Simulation summary

Crystal & Symmetry & Case & Method & Remark & Result \\
\hline
AlMe2Cl adsorbed on Si(100)-(2×1), with one Br on each dimer atom & - & coverage 0.85 per nm², intact & r2SCAN+rVV10 & not checked against measurements; counts from the monomer, though the vapour can be largely dimers; at best metastable, as a reacted form is lower in r2SCAN+rVV10 & adsorption energy (negative if bound) -0.46 eV \\
a-In-Zn-O (cation ratio In:Zn = 1:1) & - & O atom (neighbours In at 2.02 Å (which has 4 O), In at 2.04 Å (5 O), In at 2.27 Å (6 O)), undefected host, quenched structure no. 2, broadening width 1 eV, energies corrected to reproduce the experimental peak in ZnO & r2SCAN with a full core hole & such values missed their lab check; a learned potential made the glass & onset of the O K-edge absorption (where the cross-section reaches 0.25 Mb) 530.83 eV; centroid of the O K-edge absorption (over 528 to 548 eV) 538.22 eV; peak energy of the O K-edge absorption (1st of 4 peaks) 532.4 eV; peak energy of the O K-edge absorption (2nd of 4 peaks) 536.9 eV; peak energy of the O K-edge absorption (3rd of 4 peaks) 539.0 eV; peak energy of the O K-edge absorption (4th of 4 peaks) 546.1 eV \\
H-covered Ge(001)-2×1 & - & reaction SiHSiH3(g) + H* → SiH2(SiH3)* (insertion in a surface bond) at a surface Ge atom, surface cell area 2.56 nm² & r2SCAN+rVV10 & a structure isn't fully relaxed & zero-point correction to the reaction energy (from the separated reactants to the product) 0.12 eV \\
InGaZnO$_4$ & #10 & Li atom occupying a Zn lattice site, Ga and Zn ordered in rows, charge +1, spin 1, about C1 symmetry, nucleus: O with 1 Ga at 1.91 Å, 1 Li at 1.97 Å and 1 Zn at 2.03 Å, with the most spin, mean of 2 alike & DFT-HSE06 & - & net p spin on the atom (in its PAW sphere) 0.664 electrons \\
GaSb & #216 & extrinsic stacking fault on (111) & DFT-r2SCAN & not checked against measurements & fault energy 46.3 mJ/m²; fault energy before relaxation 48.0 mJ/m² \\
amorphous HfO2 with 6.7 OH per nm² & - & reaction O-H* + HfCp(NMe2)3 → O-Hf(C5H5)(NMe2)2* + HNMe2 (HfCp(NMe2)3 = (cyclopentadienyl)tris(dimethylamido)hafnium) at a full inhibitor layer of butanethiol (bound by BuSH + OH* → C4H9S* + H2O; 3.3 per nm²), less one molecule per cell,, 1.19 nm² cell, gas at 10 Pa & transition-state theory on r2SCAN+rVV10 & not checked against measurements; an unconfirmed saddle; one patch of a glass that a learned potential made; with estimated vibrations & Arrhenius activation energy of the reaction from the adsorbed state (250 °C) 0.02 eV; log10 of the prefactor of the reaction from the adsorbed state in s⁻¹ (250 °C) 11.5; log10 of the rate constant of the reaction from the adsorbed state in s⁻¹ (250 °C) 11.3; log10 of the reaction probability per collision (250 °C) -2.6 \\
fully strained (unrelaxed in-plane) epitaxial Os layer on Cu(100) & - & - & DFT-PBEsol & the same calculation in r2SCAN+rVV10 missed its lab check on wetting & energy per atom to add monolayer 1 from the unstrained bulk metal (negative if it wets) 1.42 eV; energy per atom to add monolayer 2 from the unstrained bulk metal 0.74 eV; energy per atom to add monolayer 3 from the unstrained bulk metal 0.55 eV; change in surface energy from the first monolayer, against the bulk metal 3.58 J/m²; binding energy per atom of the first monolayer against free atoms (positive if bound) 8.04 eV; energy per atom to bury the first monolayer under the substrate's top layer -0.30 eV \\
amorphous In-Ga-Zn oxide (In:Ga:Zn = 2:2:1) & - & Ga atom (bonded to 5 O; 3.82 Å from the defect) at interstitial H (charge -1; as a hydroxyl; nearest metals Zn at 2.4 Å, Ga at 2.5 Å, In at 2.5 Å, In at 3.0 Å and Ga at 3.2 Å) & DFT-r2SCAN & such values missed their lab check; a learned potential made the glass; it may ionize in a larger cell; metals trap two of the electrons, and in HSE06 such forms are almost never as stable as charge +1 & quadrupole coupling C_Q of ⁷¹Ga -9.7 MHz; field-gradient asymmetry η 0.33 \\
H$_2$SO$_4$-mediated Si–O bond hydrolysis in Si(OSiH$_3$)$_2$F–OSiH$_3$ (SiO$_2$ cluster model) in water & - & with 3 extra water molecules treated explicitly, 1 mol L⁻¹ preassembled etchant, via an associative pathway & ωB97M-V/C-PCM//B3LYP-D4 & this method missed its lab check & Gibbs energy of the reactant complex relative to the separated reactants (25 °C) 32.5 kJ/mol; Gibbs energy of the first transition state relative to the separated reactants (Si-O forms, 25 °C) 65.8 kJ/mol; Gibbs energy of the first intermediate relative to the separated reactants (adduct, 25 °C) 62.6 kJ/mol; Gibbs energy of the second transition state relative to the separated reactants (2 H transfers, 25 °C) 81.4 kJ/mol; Gibbs energy of the second intermediate relative to the separated reactants (adduct, 25 °C) 62.1 kJ/mol; Gibbs energy of the third transition state relative to the separated reactants (Si-O breaks, 25 °C) 65.1 kJ/mol \\
2H-WSe2 & P63/mmc & interstitial Ta & r2SCAN+rVV10 with HSE06 band edges & a lower state may be missing & zero phonon line (hole capture at charge +1) 1.22 eV; relaxation energy (hole capture at charge +1) 0.02 eV; emission width at 300 K (hole capture at charge +1) 0.08 eV \\
a-SiO$_2$ (4.1 Si-CH$_3$/nm²) & - & etch step (*O)2Si(CH3)2 + HF(g) + H2O(g) → (*O)2SiF(CH3) + CH4(g) + H2O(g) (HF replacing CH3, with H2O as the proton's relay), 1.45 nm² slab cell, reaction at the Si with starting bonds of 1.64 and 1.65 Å to O and 1.84 and 1.85 Å to C, of which the 1.85 Å one is cleaved & RPBE//r2SCAN+rVV10 & not checked against measurements; may include the release of crowding strain; one patch of a glass that a learned potential made; one site of one small amorphous model & reaction energy (from the separated reactants to the separated products) -1.68 eV; reaction energy (from the separated reactants to the adsorbed products, before desorption) -1.50 eV \\
sapphire (Al$_2$O$_3$) & - & pair made of a Ge atom occupying an Al lattice site and a H interstitial defect, lowest-energy configuration for each charge state & DFT-HSE06 & not checked against measurements & change in formation energy at a hydrostatic volume change of -1.5% (charge 0) 154 meV; change in formation energy at a hydrostatic volume change of +1.5% (charge 0) -156 meV; change in formation energy at -2% biaxial strain in the (001) plane (charge 0) 620 meV; change in formation energy at +2% biaxial strain in the (001) plane (charge 0) -613 meV; change in formation energy at -1% strain under uniaxial stress along [100] (charge 0) 105 meV; change in formation energy at +1% strain under uniaxial stress along [100] (charge 0) -112 meV \\